cesium sodium thallium bromide (Cs2NaTl3Br6) (C2/m, monoclinic) by r2SCAN+rVV10 => Na NQCC (absolute value) 1.05 MHz, highest nuclear quadrupole resonance frequency of sodium 0.553 MHz
La2NiPdZn4 intermetallic (Amm2, orthorhombic) by r2SCAN meta-GGA => Pd NQCC (absolute value) 301 MHz, highest nuclear quadrupole resonance frequency of palladium 89.1 MHz
Sn2I3Br (P-3m1) by r2SCAN+rVV10 => Br NQCC (absolute value) 22.5 MHz, highest nuclear quadrupole resonance frequency of bromine 11.3 MHz
BaSrYNbO6 (F-43m, cubic) by r2SCAN meta-GGA => O NQCC (absolute value) 1.06 MHz, highest nuclear quadrupole resonance frequency of oxygen 0.299 MHz
CaCu4Au8 intermetallic (I4/mmm, tetragonal) by r2SCAN meta-GGA => Cu NQCC (absolute value) 13.5 MHz, highest nuclear quadrupole resonance frequency of copper 7.29 MHz
double perovskite LiSr2ReO6 (I4/m, tetragonal) by r2SCAN meta-GGA => Sr NQCC (absolute value) 30.5 MHz, highest nuclear quadrupole resonance frequency of strontium 5.09 MHz, rhenium electric field gradient (Vzz) 3.46 ×10²¹ V/m², η of the EFG at Re 0.00, Re NQCC (absolute value) 162 MHz, highest nuclear quadrupole resonance frequency of rhenium 48.7 MHz
C12H10MgO5S (C2/c, monoclinic) by r2SCAN+rVV10 => S NQCC (absolute value) 4.55 MHz, highest nuclear quadrupole resonance frequency of sulfur 2.45 MHz
C10H8ClMnN3O2 (P-1, triclinic) by r2SCAN+rVV10 => Cl NQCC (absolute value) 11.9 MHz, highest nuclear quadrupole resonance frequency of chlorine 5.98 MHz